LiF(100), ligand transfer F* + SiCl4 → Cl* + SiFCl3, which hands Cl to a top Li atom (originally bonded to 5 F), 1.18 nm² cell
functional: HSE06-D3(BJ)//r²SCAN+rVV10
remark: r2SCAN+rVV10 missed its lab check on barriers; a higher saddle may lie on the way; a lower path may exist; the saddle covers only a later part of the step
activation energy from the adsorbed state: 0.93 eV
energy of the transition state relative to the isolated reactants: 0.28 eV
overall activation energy with desorption included, taken as the largest climb from any state to a later one: 0.93 eV

β-Si3N4(0001) with NH2 and NH coverages of 6.0 and 6.0 nm⁻², etch step (*N)SiF3 + HCl(g) + NH3(g) → *NH + NH3(g) + SiClF3(g) (HCl breaking the last Si-N back bond, with NH3 as the proton's relay; once the site has reacted with 2 HF), cell area 1.50 nm²
functional: RPBE//r²SCAN+rVV10
remark: r2SCAN+rVV10 missed its lab check on barriers; a higher saddle may lie on the way; a proton is already shared or passed in the adsorbed state
activation energy from the adsorbed state: 1.36 eV
effective barrier (largest energy rise from an earlier to a later state along the pathway, including desorption): 1.36 eV

amorphous La2Si2O7, reaction Si-O + CH3OH → Si-OCH3 + H-O of one molecule with one Si-O bond, at one 1.66 Å bond picked as typical, with the attacked Si bonded to 4 O, and the leaving O to 2 Si at an angle of 118° to the bond
functional: rev-vdW-DF2 on r²SCAN+rVV10 geometries
remark: barely checked against measurements; a learned potential made the glass; other bonds change too; probably about 0.2 eV too low, to judge by coupled cluster on molecules; the search is unsure in glasses with a metal; includes the molecule's move from another atom, where it may react more easily
activation barrier ΔE‡ referenced to the molecule's most stable precursor state at the bond: 1.14 eV

amorphous SiO2 with a surface OH density of 4.1 nm⁻², etch step (*O)2SiF2 + HCl(g) + NH3(g) → (*O)SiClF2 + *OH + NH3(g) (HCl breaking the Si-O back bond, with NH3 as the proton's relay; once the site has reacted with 1 HF), cleavage of the 1.61 Å bond of the Si initially coordinated by F at 1.57 and 1.58 Å and O at 1.60 and 1.61 Å, cell area 1.45 nm²
functional: HSE06-D3(BJ)//r²SCAN+rVV10 with a ωB97M-V cluster correction
remark: r2SCAN+rVV10 missed its lab check on barriers; a higher saddle may lie on the way; a proton is already shared or passed in the adsorbed state; one patch of a glass that a learned potential made; one site of one small amorphous model; the saddle covers only a later part of the step; the surface is metastable, as it has a lower form
activation energy from the adsorbed state: 1.39 eV
effective barrier (largest energy rise from an earlier to a later state along the pathway, including desorption): 1.91 eV

(110) surface of zinc-blende ZnS with a H2S coverage of one per top Zn, one third of it dissociated into SH and H, etch step *Zn + *SH + HCl(g) → *Zn-Cl + H2S(g) (HCl turning SH into H2S), 1.22 nm² supercell
functional: rev-vdW-DF2//r²SCAN+rVV10
remark: not checked against measurements; the reference surface relaxed to a lower form
activation energy from the adsorbed state: 0.41 eV
energy of the transition state relative to the isolated reactants: 0.08 eV
reverse barrier from an intermediate: 0.04 eV

hydrogen-passivated germanium (110) surface outside the reaction site, reaction BCl3(g) → BCl2* + Cl* (dissociative adsorption) at two bonded surface atoms (bare Ge and bare Ge), 1.36 nm² supercell
functional: HSE06-D3(BJ)//r²SCAN+rVV10
remark: r2SCAN+rVV10 missed its lab check on barriers; a barrierless path may exist
activation energy from the adsorbed state: 0.07 eV
apparent activation energy (TS relative to the separated reactants): -0.40 eV
reverse barrier height Eb,rev: 1.22 eV
overall activation energy, largest rise from any state to a later one: 0.07 eV

bare monoclinic WO3(001), etch step NF3(g) → F (on 1 W) + NF2 (on 1 O) (NF3 breaking its N-F bond), 1.08 nm² cell
functional: rev-vdW-DF2//r²SCAN+rVV10
remark: not checked against measurements
activation energy from the adsorbed state: 0.62 eV
energy of the transition state relative to the isolated reactants: 0.31 eV
transition-state energy relative to the final state, ETS − EFS: 0.85 eV
overall energy barrier (largest energy rise from any state to any later state): 0.62 eV

(111) CaF2, ligand transfer F* + AlCl(CH3)2 → CH3* + AlFCl(CH3), which hands CH3 to a top Ca atom (originally bonded to 7 F), 1.52 nm² supercell
functional: HSE06-D3(BJ)//r²SCAN+rVV10
remark: r2SCAN+rVV10 missed its lab check on barriers; a lower path may exist; no saddle was found; the barrier may be largely the molecule's release from another site
activation energy from the adsorbed state: 3.10 eV

Cl-covered Ge(001)-2×1, reaction P(SiH3)3(g) + Cl* → P(SiH3)2* + SiH3Cl(g) (exchange with a surface group; the two bonds swap partners) at a surface Sn atom next to Ge, 2.56 nm² cell
functional: ωB97M-V//r²SCAN+rVV10 with a CCSD(T) cluster correction
remark: not checked against measurements
activation energy from the adsorbed state: 0.73 eV
apparent activation energy (TS relative to the separated reactants): 0.06 eV
reverse reaction barrier relative to the adsorbed product state: 0.98 eV
overall reaction barrier, maximum energy rise from any state to a subsequent state, including product desorption: 0.73 eV

Pd(111) with 1.0 Cl/nm² on the terrace, etch step *Pd + *Cl → PdCl(g) (the Pd is an adatom, and takes Cl from the terrace), 1.05 nm² supercell
functional: r²SCAN+rVV10
remark: not checked against measurements; r2SCAN+rVV10's magnetism here may be an artefact; the saddle may be that of another motion
kinetic barrier: 0.12 eV
activation energy of the reverse reaction, measured from the adsorbed products: 0.08 eV

Si(100)-2×1 surface with one OH and one H per dimer and all OH groups aligned on one side of the row, reaction O-H* + O-InMe2* → (O)2InMe* + CH4 (later ligand exchange; following O-H* + InMe3 → O-InMe2* + CH4; the grafted In is bonded to one O and one OH of the surface), cell area 1.18 nm²
functional: rev-vdW-DF2//r²SCAN+rVV10
remark: r2SCAN+rVV10 missed its lab check on barriers
reaction barrier: 1.09 eV
reverse barrier height measured from the adsorbed product state: 1.26 eV

GaP(001)-(2×2):H, reaction Zn(C2H5)2(g) + H* → ZnC2H5* + C2H6(g) (exchange with a surface group; the molecule's C atom bonds to the surface group's H atom, and the rest of the molecule stays on the surface) at a surface P atom, one H per dimer, 1.18 nm² cell
functional: rev-vdW-DF2//r²SCAN+rVV10
remark: not checked against measurements
activation energy from the adsorbed state: 0.83 eV
ΔE‡ relative to separated reactants: 0.27 eV
reverse barrier height measured from the adsorbed product state: 1.70 eV
effective barrier with desorption included (largest climb from any state to a later one along the reaction path): 0.83 eV

hydroxylated α-Al2O3(0001) with 15.3 bridging OH per nm², reaction O-H* + (O)2Ta(NtBu)(NEt2)* → (O)3Ta(NtBu)* + HNEt2 (later ligand exchange; following O-H* + Ta(NtBu)(NEt2)3 → O-Ta(NtBu)(NEt2)2* + HNEt2 and then O-H* + O-Ta(NtBu)(NEt2)2* → (O)2Ta(NtBu)(NEt2)* + HNEt2; the grafted Ta is bonded to two O and one OH of the surface), cell area 1.37 nm²
functional: rev-vdW-DF2//r²SCAN+rVV10
remark: r2SCAN+rVV10 missed its lab check on barriers
reaction barrier: 0.22 eV
reverse barrier height measured from the adsorbed product state: 0.68 eV
effective barrier with desorption included (largest climb from any state to a later one along the reaction path): 1.02 eV

otherwise clean Si0.5Ge0.5(001)-2×1 with its in-plane lattice constant fixed to that of Si (strain −2.0%), reaction SiH2CH3* → SiH2* + CH3* (decomposition of an adsorbed fragment; the group's CH3 moves to a surface Si atom that is two bonds from its site, and its Si atom bonds to a surface Ge atom that is two bonds from its site) at the two atoms of one dimer (Si-SiH2CH3 and Si-H), 2.36 nm² supercell
functional: HSE06-D3(BJ)//r²SCAN+rVV10
remark: r2SCAN+rVV10 missed its lab check on barriers; a lower path may exist; a state with two lone dangling bonds may have a lower, spin-polarized form; may be too high, as neighbouring dimers tilt alike at a saddle; one random arrangement of the alloy; the reference surface relaxed to a lower form
ΔE‡: 1.30 eV
reverse barrier height Eb,rev: 1.28 eV

hydrogenated amorphous silicon, with 10% H (modelled as H12Si108), reaction Si-H + NH3 → Si-NH2 + H2 of one molecule with one Si-H bond, at one 1.5 Å bond picked for a low transition state, with the attacked Si bonded to H at 1.50, Si at 2.35, Si at 2.36 and Si at 2.38 Å, and the leaving H to 1 Si
functional: PBE0-D3(BJ) on r²SCAN+rVV10 geometries
remark: barely checked against measurements; a learned potential made the glass; other bonds change too; probably about 0.2 eV too low, to judge by coupled cluster on molecules; the highest of 2 saddles; includes the molecule's move from another atom, where it may react more easily
activation barrier ΔE‡ referenced to the molecule's most stable precursor state at the bond: 2.11 eV

phosphosilicate glass (PSG) with P:Si = 1:8 (Si32P4O74 model), reaction Si-O + CH3OH → Si-OCH3 + H-O of one molecule with one Si-O bond, bond with the minimum transition-state energy among those sampled
functional: r²SCAN+rVV10
remark: barely checked against measurements; the glass is a bond-switching model; probably about 0.2 eV too low, to judge by coupled cluster on molecules
activation barrier ΔE‡ referenced to the molecule's most stable precursor state at the bond: 0.74 eV